At the rev-vdW-DF2 level, CO on Co/Si-terminated CoSi(100) in the presence of preadsorbed silicon (15.4 × 10¹⁴ atoms/cm²) (surface cell area 1.17 nm²) (remark: this method missed its lab check on clean surfaces) shows an energy of adsorption (negative = exothermic) of -0.90 eV and a change in E_ads with respect to the pristine surface (positive = less strongly bound) of 1.19 eV. At the optB88-vdW//rev-vdW-DF2 level, CH3C(CH2)OH adsorbed on Rh(111) (remark: the same calculation in rev-vdW-DF2 missed its lab check) shows an energy of adsorption (negative = exothermic) of -1.34 eV and an E_f [CH4(g)/H2O(g)/H2(g) reference] of 1.97 eV. According to rev-vdW-DF2, NH3* on F-precovered Ir(111), 13.6 F nm⁻² (surface cell area 1.03 nm²) (remark: this method missed its lab check on clean surfaces) has an energy of adsorption (negative = exothermic) of -3.06 eV and a change in E_ads with respect to the pristine surface (positive = less strongly bound) of -1.76 eV. According to rev-vdW-DF2//r2SCAN+rVV10, CHF3 adsorbed on amorphous Al2O3 with 7.2 OH per nm² (coverage 0.90 per nm², intact) (remark: not checked against measurements; one small patch, and a learned potential made the glass; the surface is metastable, as it has a lower form) has an adsorption energy, defined as E(adsorbate/surface) − E(surface) − E(free adsorbate) of -0.40 eV. According to r2SCAN+rVV10, SiH2Cl2 on hydroxylated hexagonal La2O3(0001) at 10.0 OH nm⁻² (non-dissociative adsorption, θ = 0.83 nm⁻²) (remark: not checked against measurements; partly dissociated, with a bond stretched by over 18%; one of several forms of this termination; the surface is metastable, as it has a lower form; at best metastable, as a reacted form is lower in r2SCAN+rVV10; a bond of the surface opens) has an adsorption energy, defined as E(adsorbate/surface) − E(surface) − E(free adsorbate) of -2.05 eV. At the RPBE-D3//r2SCAN+rVV10 level, SiH(NMe2)3 adsorbed on hydroxylated anatase TiO2(001), with 4.7 terminal OH per nm² (coverage 0.78 per nm², intact) (remark: not checked against measurements; the real surface's reconstruction is left out; at best metastable, as a reacted form is lower in r2SCAN+rVV10) shows an adsorption energy, defined as E(adsorbate/surface) − E(surface) − E(free adsorbate) of -1.01 eV. According to rev-vdW-DF2, C2H2/Al3Sc(111) with mixed Al/Sc termination (remark: this method missed its lab check) has an energy of adsorption (negative = exothermic) of -2.35 eV and a ΔE_f [CH4(g)/H2(g) reference] of 2.15 eV. According to rev-vdW-DF2, H2 adsorbed on Ru(0001) precovered with 2.9 tmm per nm² (1.02 nm² cell, tmm: trimethylenemethane) (remark: this method missed its lab check on clean surfaces; an adsorbed state may be short-lived) has an energy of adsorption (negative = exothermic) of -0.28 eV.